With DFT-HSE06, we obtain for GeSeTe [P2$_{1}$/m] (remark: doubtful: it includes the strain energy of another functional's geometry) a heat of formation of -0.07 eV atom⁻¹.
With DFT-r2SCAN, we obtain for Ni$_{2}$Fe$_{7}$ [P$\bar{3}$m1] a heat of formation of -0.04 eV atom⁻¹.
With AM05, we obtain for InCu$_{3}$ [Fm$\bar{3}$m] a heat of formation of 0.03 eV atom⁻¹.
Calculations on Ga$_{2}$Mg$_{5}$La [Immm] with DFT-PBEsol yield a heat of formation of -0.26 eV atom⁻¹.
Calculations on YAgSe2 [P-421m] with DFT-PBEsol yield a heat of formation of -1.23 eV atom⁻¹.
Calculations on Hf$_{2}$MgN [R3m] with DFT-HSE06 (remark: doubtful: it includes the strain energy of another functional's geometry) yield a heat of formation of -0.93 eV atom⁻¹.
Calculations on Ni$_{7}$PtSi$_{8}$ [Cm] with PET-OMat-S (machine-learned potential) yield a heat of formation of -0.49 eV atom⁻¹.
With SevenNet-0 (machine-learned potential), we obtain for ScMgNO [Pbcm] a heat of formation of -2.22 eV atom⁻¹.
Calculations on Ba2Pt2Au2BiAsSb2 [Pm] with SOGGA11 yield a heat of formation of -0.73 eV atom⁻¹.
With DFT-HSE06, we obtain for MgCsF$_{3}$ [Pm$\bar{3}$m] (I4/mcm starting geometry) a heat of formation of -3.28 eV atom⁻¹.
With DFT-r2SCAN, we obtain for ZrSe [P$\bar{6}$2m] a heat of formation of -1.20 eV atom⁻¹.
Calculations on CGeSi$_{3}$ [C2/m] with DFT (LDA) (remark: doubtful: it includes the strain energy of another functional's geometry) yield a heat of formation of 0.32 eV atom⁻¹.
Calculations on Cu$_{3}$Ca$_{3}$As$_{2}$Sb [P$\bar{6}$2m] with DFT-r2SCAN yield a heat of formation of -0.81 eV atom⁻¹.
Calculations on VW$_{3}$Se$_{3}$Te$_{5}$ [P3m1] with rev-vdW-DF2 yield a heat of formation of -0.27 eV atom⁻¹.
Calculations on MnCoLiAu6 [Cm] with DFT-HSE06 (remark: doubtful: it includes the strain energy of another functional's geometry) yield a heat of formation of -0.24 eV atom⁻¹.
With DFT-r2SCAN, we obtain for Mn$_{4}$WV [P$\bar{3}$m1] (remark: doubtful: a missing or small moment may come from starting with too little spin, or none) a heat of formation of 0.19 eV atom⁻¹.